Compound; System; Theory; Remark; log10 of the prefactor of the reaction from the adsorbed state in s⁻¹ at 250 °C; log10(k/s⁻¹) from the adsorbed state at 250 °C
amorphous HfO2 with 6.7 OH/nm²; "reaction [CH3S]* + HfCl4 → Cl* + [CH3S]HfCl3 at a full inhibitor layer of methanethiol (bound by MeSH + OH* → CH3S* + H2O; 3.3 per nm²), 1.19 nm² slab cell, gas phase at 10 Pa"; transition-state theory on r2SCAN+rVV10; "not checked against measurements; from a constrained structure, not a true saddle; one patch of a glass that a learned potential made; the constraint may raise the top; the products lie above the transition state; with estimated vibrations"; 13.1; 2.8